Compound	Symmetry	Case	Functional	Result
half-Heusler TaRuSb	-	-	PBEsol	lowest zone-centre optic mode frequency (negative when imaginary) 163.2 cm^-1; directionally averaged lattice thermal conductivity κ_L at 300 K 22.44 W/(m K); average κ_L at 300 K (isotopically pure) 22.77 W/(m K)
GeTe3	P4/mmm	-	SevenNet-0 (machine-learned potential)	lowest zone-centre optic mode frequency (negative when imaginary) -81.48 cm^-1
Ga3AlP3Sb	Amm2	-	PBEsol	lowest zone-centre optic mode frequency (negative when imaginary) 47.47 cm^-1
MoB3	R-3m	+0.8% equibiaxial strain in (0001)	r2SCAN	lowest zone-centre optic mode frequency (negative when imaginary) 246.7 cm^-1